compound & space group & theory & remark & energy of mixing from Cu3Ga and Au3Ga in the Pm-3m structure [meV/atom] \\
\hline
Cu5AuGa2 & I4/mmm & PET-OMAD-S (machine-learned potential) & doubtful: the cell and its end members may not have kept one structure & 12.15 \\